PbSnMgSe3 (space group P21/m) by GGA-PBEsol => formation energy per atom -0.65 eV atom⁻¹
chromium tantalum niobium boride (CrTa<sub>4</sub>NbB<sub>6</sub>) (space group P2/m) by r2SCAN+rVV10 => mean atomic volume 11.5 Å³ per atom
Ru4Ag2CuNi5 (space group Cm), Cm order with 22% unlike pairs by r²SCAN => mass density 10.25 g/cc, avg. NN distance r<sub>NN</sub> 2.546 Å, cell parameter a 5.283 Å, lattice parameter b 8.571 Å, unit cell dimension c 7.114 Å, β angle of the conventional unit cell 100.7 °
MgZn5S6 (space group C222) by WC => hole effective mass m<sub>h</sub>* harmonically averaged over directions 0.396 m_0, median energy of optical transitions 6.077 eV
rutile RuO<sub>2</sub>, shear strain of +2.25% between the [100] and [001] directions by r²SCAN => avg. NN distance r<sub>NN</sub> 1.936 Å, minimum first-shell distance around O 1.936 Å, largest O–ligand distance in the first coordination shell 1.993 Å
Al<sub>2</sub>PtRh<sub>2</sub>IrMn<sub>2</sub> (space group P-4m2) by GGA-PBEsol => lowest optical-branch frequency at the BZ center (negative for an imaginary mode) 100.8 cm⁻¹
calcium hafnium lead oxide (CaHfPb<sub>2</sub>O<sub>6</sub>) (space group P4mm) by LDA+U (remark: doubtful) => hole effective mass m<sub>h</sub>* harmonically averaged over directions 1.686 m_0
cesium chromium vanadium oxide (CsCrV<sub>2</sub>O<sub>7</sub>) (space group P2/c) by PBE+U => mean atomic volume 14.1 Å³ per atom
intermetallic PtCu (space group C2), biaxial ε<sub>∥</sub> = -1.2%, (100) plane by r²SCAN => largest Cu–ligand distance in the first coordination shell 2.743 Å, strain along the (100) plane normal 1.065 %
intermetallic Sc<sub>4</sub>PdAg<sub>3</sub> (space group P4/mmm) by r²SCAN => DOS within ~0.2 eV of E<sub>F</sub> 0.724 states/eV per atom, Hill shear modulus 32.74 GPa, Hill-averaged Young's modulus 88.17 GPa, elastic modulus C<sub>11</sub> 130.0 GPa, elastic modulus C<sub>12</sub> 78.33 GPa, elastic modulus C<sub>13</sub> 81.54 GPa
SO<sub>2</sub> (space group Aea2) by DD-PBE0 => theoretical E<sub>gap</sub> 7.18 eV
Ga<sub>3</sub>Al<sub>3</sub>S<sub>6</sub>TeSe<sub>2</sub> (space group Cm), biaxial ε<sub>∥</sub> = +1%, (001) plane by r²SCAN => mean atomic volume 23.9 Å³ per atom